Calculated properties

Crystal  System  Theory  Remark  Energy of the transition state relative to the gas-phase reactant [eV]
the reaction CH3OH* → CH2OH* + H* on Rh(111) precovered with 11.9 F per nm²  1.01 nm² cell  RPBE//rev-vdW-DF2  the barrier may be too high, as the path starts above the reactants' lowest state; any barrier to entering the layer is left out; only an estimate, as no saddle converged  1.48